DFT results

[r2SCAN+rVV10] C₄H₇NO₄ (aminosuccinic acid) [C2/c]: distance to the next valence band = 0.04 eV
[r2SCAN+rVV10] ordered Cs₂Sn₀.₅Si₀.₅Se₃ [Cm]: distance to the next valence band = 0.01 eV
[r2SCAN meta-GGA] Na₂Ca₃HfO₆ [C2/m]: distance to the next valence band = 0.00 eV
[r2SCAN meta-GGA] Tutton salt Rb₂Zn(SeO₄)₂·6H₂O: distance to the next valence band = 0.00 eV
[r2SCAN meta-GGA] double perovskite Ba₂InSbO₆: distance to the next valence band = 0.00 eV
[r2SCAN+rVV10] Cd₅PoS₄ [I-4m2]: distance to the next valence band = 1.10 eV
[r2SCAN meta-GGA] K₂Hg₃F₈ [C2/m]: distance to the next valence band = 0.04 eV
[r2SCAN+rVV10] C₁₃H₂₀ClGaN₂O₂ [P-1]: distance to the next valence band = 0.09 eV